First-principles data

r2SCAN gives MoO₄Sn [I4₁/a, tetragonal] a net magnetic moment of 0.00 μB/atom.
r2SCAN predicts that TlAg2Ga3Al4S12 [P21] has a volume of 22.7 Å³/atom.
r2SCAN gives Mn₃Ta₂V [P-3m1, trigonal] a bulk modulus of 252 GPa.
HSEsol predicts that As₄Mg [P4₁2₁2, tetragonal] has a calculated band gap of 1.40 eV.
Boltzmann equation in r²SCAN+U+rVV10 gives BrClF₄V₂ [P2/m, monoclinic] a share of the lattice thermal conductivity that is tunnelling between modes at 300 K by the Boltzmann equation in r2SCAN+U of 13.27 % and a mean width of the phonons, as a share of their frequency, in r2SCAN+U with dispersion forces at 300 K of 3.9 %.
Boltzmann equation in r²SCAN, with Pb's mass set to 118.7 predicts that PbPdTi [F-43m, cubic] (temperature: 300, mass of: Pb, mass: 118.7) has a share of the lattice thermal conductivity that is tunnelling between modes at 300 K by the Boltzmann equation in r2SCAN, with one element's mass changed of 1.00 %, a share of the heat-carrying phonons' scattering that is by four-phonon collisions at 300 K by the Boltzmann equation in r2SCAN, with one element's mass changed of 9.0 %, a free path beyond which half of the heat is carried at 300 K by the Boltzmann equation in r2SCAN, with one element's mass changed of 71.1 nm, a lattice thermal conductivity along a at 300 K by the Boltzmann equation in r2SCAN, with one element's mass changed of 9.99 W/(m K), a lattice thermal conductivity along b at 300 K by the Boltzmann equation in r2SCAN, with one element's mass changed of 9.99 W/(m K) and a lattice thermal conductivity along c at 300 K by the Boltzmann equation in r2SCAN, with one element's mass changed of 9.99 W/(m K).
r²SCAN+U predicts that CuNaO₂ [Cmcm, orthorhombic] (temperature: 300) has a lattice thermal conductivity in its best direction at 300 K by the Boltzmann equation in r2SCAN+U of 30.64 W/(m K), a mean lattice thermal conductivity with one isotope of each element at 300 K by the Boltzmann equation in r2SCAN+U of 13.15 W/(m K), a share of the heat-carrying phonons' scattering that is by four-phonon collisions at 300 K by the Boltzmann equation in r2SCAN+U of 12.0 %, a free path beyond which half of the heat is carried at 300 K by the Boltzmann equation in r2SCAN+U of 15.8 nm, a lattice thermal conductivity along a at 300 K by the Boltzmann equation in r2SCAN+U of 30.64 W/(m K) and a lattice thermal conductivity along b at 300 K by the Boltzmann equation in r2SCAN+U of 4.34 W/(m K).
r²SCAN+rVV10 gives NbO2Br [Pnma] a net magnetic moment of 0.00 μB/atom.